DFT results

C8H12CdN6O4S2 (P21/c)
functional: r2SCAN+rVV10 shifted to the HSE06 gap
n∞: 1.79
electronic contribution to the dielectric constant: 3.19
refractive index n (λ = 589 nm): 1.84
Δn (long-wavelength limit): 0.287
Δn at 589 nm: 0.337
Abbe number: 19

C15H10F3NO2 (P2_1)
functional: r2SCAN+rVV10 shifted to the HSE06 gap
direct absorption onset at α = 1 μm⁻¹: 3.68 eV
calculated offset of the absorption onset above the band gap: 0.01 eV
direct absorption onset at α = 10 μm⁻¹: 3.86 eV
direct absorption coefficient at 589 nm: 0.00 per μm
ideal solar conversion efficiency of a 0.5 micron thick PV cell without phonon-assisted absorption: 0.6 %

La2PtGe (P2_1/m)
functional: r2SCAN
La-5d N(EF) per eV per La atom: 0.29
La-4f N(EF) per eV per La atom: 0.050
Pt-5d N(EF) per eV per Pt atom: 0.080
Ge-4s N(EF) per eV per Ge atom: 0.015
Ge-4p N(EF) per eV per Ge atom: 0.29

YPt4CuAl2 (R-3m)
functional: r2SCAN
V/N: 16.5 A^3/atom

ScMgGe (P-62m)
functional: r2SCAN
interband ε2 at 0.5 eV: 41
interband ε2 at 0.75 eV: 26
interband ε2 at 1 eV: 18
interband ε2 at 1.25 eV: 12
interband ε2 at 1.5 eV: 12
interband ε2 at 2 eV: 21

Ag2CuInF6 (P2_1/c)
functional: r2SCAN
plasma frequency ωp: 1.46 eV
Fermi velocity vF (rms): 1.87 ×10⁵ m/s
ρ0 × λ: 86.3 ×10⁻¹⁶ Ω m²
ωp,min: 1.41 eV
ωp,max: 1.49 eV
product of resistivity and electron mean free path along the most favourable axis: 71.1 ×10⁻¹⁶ Ω m²

C8H24AsGaSi2 (P-1)
functional: r2SCAN+rVV10
splitting of the top two valence bands: 0.27 eV

Cr(PO4)F (P-1)
functional: r2SCAN+U
density-of-states mass of conduction electrons: 1.5 m_0
conduction-band effective DOS at 300 K: 4.7e+19 per cm³
energy of the next same-spin conduction band above the lowest conduction band: 0.15 eV
energy separation to the opposite-spin conduction band minimum: 2.12 eV
hole effective mass mh*: 4.5 m_0
mdh*: 5.5 m_0

Sc2Pt2Al3Si (Cm)
functional: r2SCAN
Sc-3d N(EF) per eV per Sc atom: 0.46
Pt-5d N(EF) per eV per Pt atom: 0.099
Al-3p N(EF) per eV per Al atom: 0.16
Si-3p N(EF) per eV per Si atom: 0.12

TeSe (I4/m)
functional: r2SCAN+rVV10
density of states at the Fermi energy: 0.39 per eV per atom

Ca2Pt6ZnB (R-3m)
functional: r2SCAN
Vzz at the Ca nucleus: 1.13 ×10²¹ V/m²
EFG asymmetry (Ca): 0.00
absolute value of the nuclear quadrupole coupling constant of calcium: 1.11 MHz
highest NQR transition frequency for Ca: 0.238 MHz
Vzz at the Zn nucleus: -9.25 ×10²¹ V/m²
EFG asymmetry (Zn): 0.00

LaSn2 (Cmcm)
functional: r2SCAN
nearest-neighbour Sn–Sn distance: 2.92 Å
closest La–Sn contact distance: 3.31 Å